We ran RPBE on an isolated W adatom on Au(111) under 3% biaxial tensile strain (remark: the same calculation in r2SCAN+rVV10 missed its lab check on metal adatoms; a lower site may have been missed; the adatom is metastable, as it's lower once it enters or rearranges the surface) and found that its adsorption energy relative to the free atom (negative = bound) is -3.033 eV.
We ran r²SCAN+rVV10 on a single P adatom on bare GaN(10-10) (remark: not checked against measurements) and found that its adsorption energy relative to the free atom (negative = bound) is -2.875 eV.
We ran DFT-PBEsol on a single W atom adsorbed on a pseudomorphic Ru bilayer on Pt(111) (remark: the same calculation in r2SCAN+rVV10 missed its lab check on metal adatoms; the added element's arrangement is assumed) and found that its adsorption energy relative to the free atom (negative = bound) is -7.596 eV.
We ran RPBE on an isolated Y adatom on the clean (001) surface of tetragonal β-Mo2N-type W2N (remark: the same calculation in r2SCAN+rVV10 missed its lab check on metal adatoms; the surface is metastable, as it has a lower form) and found that its adsorption energy relative to the free atom (negative = bound) is -4.218 eV.
When a single molybdenum adatom on the (111) surface of iridium with quarter-monolayer sulfur coverage is calculated with DFT-PBEsol (remark: the same calculation in r2SCAN+rVV10 missed its lab check on metal adatoms; the adatom is metastable, as it's lower once it enters or rearranges the surface; the added element's arrangement is assumed), the adsorption energy relative to the free atom (negative = bound) is -5.567 eV.
We ran RPBE on a single W adatom on Mo(110) with Ta in a quarter of its top layer (remark: the same calculation in r2SCAN+rVV10 missed its lab check on metal adatoms; the added element's arrangement is assumed) and found that its adsorption energy relative to the free atom (negative = bound) is -6.120 eV.
When an isolated Ag adatom on Ta(110) under 1.5% biaxial tensile strain is calculated with RPBE (remark: the same calculation in r2SCAN+rVV10 missed its lab check on metal adatoms), the adsorption energy relative to the free atom (negative = bound) is -2.590 eV.
When a single yttrium adatom on a bare InP(110) surface is calculated with DFT-PBEsol (remark: the same calculation in r2SCAN+rVV10 missed its lab check on metal adatoms; the adatom is metastable, as it's lower once it enters or rearranges the surface; it lies within the top layers, so is no ordinary adatom), the adsorption energy relative to the free atom (negative = bound) is -4.942 eV.
When one Zn adatom on H-terminated Ru(0001) with H in every fcc hollow is calculated with r²SCAN+rVV10 (remark: this method missed its lab check on metal adatoms), the adsorption energy relative to the free atom (negative = bound) is -0.703 eV.
We ran DFT-PBEsol on an isolated W adatom on Cu(110) under 1.5% biaxial tensile strain (remark: the same calculation in r2SCAN+rVV10 missed its lab check on metal adatoms; the adatom is metastable, as it's lower once it enters or rearranges the surface; functionals disagree on its spin) and found that its adsorption energy relative to the free atom (negative = bound) is -4.853 eV.
When a single Os adatom on a WSe2 monolayer is calculated with r²SCAN+rVV10 (remark: this method missed its lab check on metal adatoms; the adatom is metastable, as it's lower once it enters or rearranges the surface), the adsorption energy relative to the free atom (negative = bound) is -2.104 eV.
We ran DFT-PBEsol on a single S adatom on a MoTe2 monolayer (remark: not checked against measurements) and found that its adsorption energy relative to the free atom (negative = bound) is -2.384 eV.